Calculated properties

With rev-vdW-DF2 with spin-orbit coupling, we obtain for 6-layer WSe₂ with the layer registry AbA/BcB/AbA/CaC/AbA/BcB (stacking listed bottom to top, anions in uppercase) (remark: not checked against measurements) a share of the valence band maximum on layer 6 from the bottom of 2 %, a conduction band minimum relative to the vacuum above (at 0.56 of the way from Γ to K) of -4.198 eV, a share of the conduction band minimum on layer 1 from the bottom of 3 %, a share of the conduction band minimum on layer 2 from the bottom of 8 %, a share of the conduction band minimum on layer 3 from the bottom of 24 % and a share of the conduction band minimum on layer 4 from the bottom of 39 %.

With HSE06 hybrid DFT, we obtain for a defect pair of a La-site vacancy and substitutional Hf on the Al site in rhombohedral perovskite lanthanum aluminate (lowest formation energy configuration for each q) (remark: rough, as the host's stress is far from linear; the supercell may bias an open shell's anisotropy; not checked against measurements) a transition level above the valence band top at a hydrostatic volume change of -1.5% (-1/-2) of 0.699 eV, a transition level above the valence band top at a hydrostatic volume change of +1.5% (-1/-2) of 0.716 eV, a transition level above the valence band top at +2% biaxial strain in the (001) plane (-1/-2) of 0.639 eV and a transition level above the valence band top at -1% strain under uniaxial stress along [100] in the most favourable orientation (-1/-2) of 0.636 eV.

With r2SCAN meta-GGA, we obtain for a Ga atom (with a share of the trapped electrons; neighbours O at 1.90, 1.96 and 1.97 Å; nearest metal Ga at 2.73 Å; 1.25 Å from the defect) at an O vacancy (charge 0; the missing O was bonded to 4 Ga; nearest metals Ga at 1.2 Å, Ga at 1.7 Å, Ga at 2.2 Å, Ga at 2.5 Å and Ga at 3.5 Å) in glassy Ga₂O₃ (remark: a learned potential made the glass) a gain of s electrons in the atom's sphere (relative to the same atom without the defect) of 0.17.

With RPBE ΔSCF on r2SCAN+rVV10 geometries, we obtain for a C atom (bonded to 3 H and N; one of 4 alike) of intact adsorbed Mo(NtBu)2(NMe2)2 on Ru(0001) surface with a 1/4 ML p(2×2) oxygen adlayer in hcp hollow sites (at a coverage of 0.57/nm²) (remark: its lab check passed, but had no case like this) a core-level C 1s binding energy (from the Fermi level, calibrated to one measured line) of 284.75 eV.

Calculations on a defect pair of a N-site vacancy and substitutional S on the N site in zinc-blende boron nitride (charge +1, spin 1/2, about Cs symmetry, nucleus: B with 4 N at 1.55 to 1.57 Å, 2.45 Å from the atom with the most spin, mean of 2 alike) with HSE06 hybrid DFT (remark: a lower, rearranged state exists; in a test radical the isotropic part was over 25% off the all-electron value) yield an isotropic ¹¹B hyperfine coupling a of 8.29 MHz and an axial ¹¹B hyperfine coupling b (A∥ = a + 2b) of 1.04 MHz.

With r2SCAN meta-GGA, we obtain for interstitial Ca diffusion in alpha-quartz germanium dioxide (path: the lowest for long-range travel along one line, charge +2) (remark: not checked against measurements) a migration barrier at a hydrostatic volume change of -1.5% of 0.243 eV, a migration barrier at a hydrostatic volume change of +1.5% of 0.234 eV, a migration barrier at -2% biaxial strain in the (001) plane of 0.251 eV, a migration barrier at +2% biaxial strain in the (001) plane of 0.206 eV, a migration barrier at -1% strain under uniaxial stress along [100] in the most favourable orientation of 0.281 eV and a migration barrier at +1% strain under uniaxial stress along [100] in the most favourable orientation of 0.207 eV.

Calculations on diffusion of molybdenum along the Σ3 (112)[11̄0] symmetrical tilt grain boundary in face-centered cubic rhodium with r2SCAN meta-GGA (remark: this method missed its lab check) yield an activation energy including any defect formation (along [1-10]) of 2.69 eV, an activation energy including any defect formation (along [11-1]) of 2.82 eV, an activation energy in the easiest direction minus the bulk's of -1.24 eV and an activation energy in the easiest direction minus the bulk's, plus the segregation energy of -1.30 eV.

Calculations on a surface Zr atom (bonded to 6 O, and to C of the adsorbate; 1.6 Å below the adsorbate-free surface's top heavy atom) beside intact adsorbed Ru(EtCp)2 on hydroxylated m-ZrO₂(1̄11) at a bridging OH coverage of 4.5 nm⁻² (at a coverage of 0.75/nm²) with HSE06 ΔSCF on r2SCAN+rVV10 geometries (remark: its lab check passed, but had no case like this; less sure for a transition metal in a compound) yield a core-level Zr 3d5/2 binding-energy shift (relative to the substrate's own line) of -0.22 eV.

With PBEsol on HSE06 geometries, we obtain for a defect pair of substitutional Zr on the La site and substitutional F on the O site in A-type lanthanum oxide (charge -1, spin 1/2, on the O site with 6 La at a mean 2.73 Å, about C1 symmetry, nucleus: La with 7 O at 2.31 to 2.74 Å, 3.85 Å from the atom with the most spin) (remark: the cell is far too small for this state) a net spin on the atom (in its Voronoi cell) of 0.006 electrons.

Calculations on a defect pair of substitutional P on the Si site and substitutional Be on the Si site in 4H-silicon carbide (4H polytype, charge 0, C1 symmetry, local vibrational mode: the 2nd highest of 3, mainly a stretch of C-Be, in a phonon gap) with r2SCAN meta-GGA (remark: its lab check passed, but had no case like this) yield a harmonic wavenumber of 690 cm-1 and a harmonic wavenumber (¹³C in place of ¹²C at a C 1.84 Å from the defect's Be) of 679 cm-1.

Calculations on a Zn atom (bonded to 5 O; 3.57 Å from the defect) at interstitial H (charge -1; as H on metal; nearest metals Zn at 1.6 Å, Zn at 1.7 Å, In at 3.1 Å, In at 3.4 Å and Zn at 3.4 Å) in amorphous InGaZnO_x (In/Ga/Zn molar ratio 5/1/6) with r2SCAN meta-GGA (remark: such values missed their lab check; a learned potential made the glass; usually not the lowest form at this charge; includes a lasting rearrangement of the glass) yield a quadrupole coupling C_Q of ⁶⁷Zn of -23.9 MHz and a field-gradient asymmetry η of 0.36.

With HSE06 hybrid DFT, we obtain for substitutional Ni on the Si site in disilicon dinitride oxide (Cmc2₁) (charge -2, spin 1, about C1 symmetry, nucleus: N with 2 Si at 1.64 to 1.65 Å and 1 Ni at 1.93 Å, 1.93 Å from the atom with the most spin) (remark: the sign means little, as η is near 1) a quadrupole coupling eQVzz/h of ¹⁴N of 1.06 MHz and a field-gradient asymmetry η of 0.99.

Calculations on the reaction Ru(cyclo[CCHCHCHCHCH])(chd)* → Ru(chd)* + cyclo[CCHCHCHCHCH]* on Al/Ru-terminated RuAl(110) (chd: 1,3-cyclohexadiene) with optB88-vdW//rev-vdW-DF2 (remark: the same calculation in rev-vdW-DF2 missed its lab check; an adsorbate's ring lies on the surface, and has nearly left its metal) yield an activation barrier from the adsorbed reactant of 1.29 eV.

Calculations on a defect pair of substitutional Ga on the Si site and substitutional Ga on the Si site in zinc-blende SiGe (an ordered alloy, charge -1, spin 1/2, about C2v symmetry, nucleus: Si with 4 Ge at 2.39 to 2.41 Å, 4.58 Å from the atom with the most spin, mean of 4 alike) with PBEsol on HSE06 geometries (remark: the cell is far too small for this state) yield a net spin on the atom (in its Voronoi cell) of 0.005 electrons.

Calculations on thermal ALD of Ni on Ni(111) from Ni(tmeda)Cl2, then N2H4 (doses: 10 Pa for 2 s then 100 Pa for 10 s, with 5 s purges, tmeda: tetramethylethylenediamine) with a mean-field microkinetic model on optB88-vdW//rev-vdW-DF2 (worse than guessing on published processes) (remark: this model missed its lab check; the model has no sink for the precursor's carbon, so any that stays limits growth; saturation is unsure, as dense layers rebuild the surface) yield a lowest temperature of the ALD window (scanned from 50 to 400 °C) of 325 °C.

Calculations on an O atom (bonded to 1 Ga and 3 Zn at 1.88 to 2.27 Å) in gallium zinc oxide (amorphous, 1 Ga per 1 Zn) (quenched sample no. 5, free of defects) with HSE06 on r2SCAN geometries (remark: such values missed their lab check; a learned potential made the glass) yield a quadrupole coupling C_Q of ¹⁷O of -3.86 MHz.